| compound | space group | system | theory | defect formation energy [eV] |
|---|---|---|---|---|
| monoclinic europium(III) molybdate | - | neutral oxygen monovacancy, O-rich growth conditions | r2SCAN meta-GGA | -0.69 |
| Ba₂CuRuO₆ | No. 123 | neutral oxygen monovacancy, O-rich growth conditions | r2SCAN meta-GGA | 0.63 |
| LiGa₂Al₃O₈ | No. 212 | neutral oxygen monovacancy, O-rich growth conditions | r2SCAN meta-GGA | 5.80 |
| Pb₃Zr₂TiO₉ | No. 156 | neutral oxygen monovacancy, O-rich growth conditions | r2SCAN meta-GGA | 5.17 |
| KNa₁₁BiNb₃O₁₆ | No. 8 | neutral oxygen monovacancy, O-rich growth conditions | r2SCAN meta-GGA | 2.12 |
| Ba₂In₂Ta₂O₉ | No. 164 | neutral indium monovacancy, In-rich growth conditions | r2SCAN meta-GGA | 0.28 |
| Sr2ScRhO6 | P21/c | neutral O vacancy, O-rich | r2SCAN meta-GGA | 2.48 |
| NbO(AsO₄) | No. 9 | neutral oxygen monovacancy, O-rich growth conditions | r2SCAN meta-GGA | 2.30 |
| CsThCuPo₃ | No. 63 | neutral copper monovacancy, Cu-rich growth conditions | r2SCAN+rVV10 | 0.59 |
| Rb5AgP2 | P63/mmc | neutral Ag vacancy, Ag-rich | r2SCAN+rVV10 | 1.35 |
| Bi₃Ge₃O₁₁ | No. 201 | neutral oxygen monovacancy, O-rich growth conditions | r2SCAN meta-GGA | -0.17 |
| Mg₂AgIn | No. 123 | neutral magnesium monovacancy, Mg-rich growth conditions | r2SCAN meta-GGA | 0.71 |
| trigonal yttrium oxide fluoride | - | neutral oxygen monovacancy, O-rich growth conditions | r2SCAN meta-GGA | 7.21 |
| K₂ZnH₂Te | No. 59 | neutral zinc monovacancy, Zn-rich growth conditions | r2SCAN+rVV10 | 0.92 |
| Mg₇VO₈ | No. 225 | neutral magnesium monovacancy, Mg-rich growth conditions | r2SCAN meta-GGA | 1.72 |
| Sr12Ca4BiAs3Te10 | Pm | neutral Te vacancy, Te-rich | r2SCAN+rVV10 | 4.64 |
| TmHfN₂ | No. 194 | neutral nitrogen monovacancy, N-rich growth conditions | r2SCAN meta-GGA | 4.05 |
| Cr₂O₂(TeO₃) | No. 2 | neutral tellurium monovacancy, Te-rich growth conditions | r2SCAN meta-GGA | 2.44 |
| Li₂CaZr₂N₄ | No. 166 | neutral nitrogen monovacancy, N-rich growth conditions | r2SCAN meta-GGA | 3.78 |
| RuSi₂O₆ | No. 136 | neutral oxygen monovacancy, O-rich growth conditions | r2SCAN meta-GGA | 4.58 |
| Si₂AsH₄ | No. 148 | neutral silicon monovacancy, Si-rich growth conditions | r2SCAN meta-GGA | 0.15 |
| Ag₅Nb₄O₁₂ | No. 12 | neutral oxygen monovacancy, O-rich growth conditions | r2SCAN meta-GGA | 2.98 |
| KBaAgGeTe₄ | No. 23 | neutral silver monovacancy, Ag-rich growth conditions | r2SCAN+rVV10 | 0.72 |
| titanium(IV) oxide(B) | - | neutral titanium monovacancy, Ti-rich growth conditions | r2SCAN meta-GGA | 13.00 |
| Li₁₂Cu₅MgAl₁₅Se₇S₂₅ | No. 1 | neutral aluminum monovacancy, Al-rich growth conditions | r2SCAN meta-GGA | 3.76 |
| BaMg₂Bi₂ | No. 164 | neutral magnesium monovacancy, Mg-rich growth conditions | r2SCAN meta-GGA | 2.46 |
| Mg₅Tl₂In₁₂Si₅Sb₂As₂P₂₀ | No. 5 | neutral magnesium monovacancy, Mg-rich growth conditions | r2SCAN meta-GGA | 3.59 |
| BeZnGe₂As₄ | No. 82 | neutral zinc monovacancy, Zn-rich growth conditions | r2SCAN meta-GGA | 2.43 |
| LiBeVO₄ | No. 82 | neutral oxygen monovacancy, O-rich growth conditions | r2SCAN meta-GGA | 5.77 |
| Sr₉Bi₂Te₆ | No. 14 | neutral tellurium monovacancy, Te-rich growth conditions | r2SCAN+rVV10 | 4.51 |
| Cs₂AgTaTe₄ | No. 70 | neutral silver monovacancy, Ag-rich growth conditions | r2SCAN+rVV10 | 1.09 |
| Pt₃Zn₇ | No. 44 | neutral platinum monovacancy, Pt-rich growth conditions | r2SCAN meta-GGA | 0.53 |